First-principles data

formula, symmetry, theory, remark, ΔHf [eV/atom], measured
YGaO₃ (yttrium gallium oxide), C2/m, SevenNet-l3i5 (machine-learned potential), -, -2.70, -
ZrGeTe₄, Cmc2₁, vdW-DF-C09, doubtful: it includes the strain energy of another functional's geometry, -0.52, -
Be₈MnZn₄ intermetallic, I4/mmm, PBE, -, 0.13, -
lanthanum aluminate (LaAlO₃), P3m1, revPBE, doubtful: it relaxed to a cell whose proportions differ from the given one's by over 8%, -2.56, "LaAlO3 (perovskite, R-3c): formation enthalpy -1801.6 kJ/mol (298 K)"